Computed values

We ran r2SCAN+rVV10 on iPrOH adsorbed on amorphous SiO2 with 4.1 Si-CH3 per nm² (coverage 0.69 per nm², intact) (remark: not checked against measurements; one small patch, and a learned potential made the glass) and found that its ΔE<sub>ads</sub> (negative means binding) is -0.52 eV.
We ran r2SCAN+rVV10 on atomic Cl adsorbed on hydroxylated α-Al2O3(1-102), with 4.1 terminal OH and 4.1 bridging OH per nm² (coverage of 0.82 nm⁻²) (remark: not checked against measurements) and found that its ΔE<sub>ads</sub> (negative means binding) is -1.43 eV and its adsorption energy using one-half the total energy of free Cl<sub>2</sub> as the zero is -0.12 eV.
We ran HSE06-D3//r2SCAN+rVV10 on SiHCl<sub>3</sub> on the clean bixbyite Y<sub>2</sub>O<sub>3</sub>(111) surface (undissociated, 0.52 molecules/nm²) (remark: not checked against measurements; at best metastable, as a reacted form is lower in r2SCAN+rVV10) and found that its ΔE<sub>ads</sub> (negative means binding) is -2.12 eV.
We ran optB88-vdW//rev-vdW-DF2 on SiHI<sub>3</sub> adsorbed on the Si-terminated TiSi(210) surface (b < c < a) (remark: the same calculation in rev-vdW-DF2 missed its lab check; an adsorbate has partly split; some starts fell apart, so it may be short-lived) and found that its binding energy to the surface (negative if bound) is -2.19 eV and its formation energy referenced to gas-phase HI, SiH<sub>4</sub> and H<sub>2</sub> is -4.26 eV.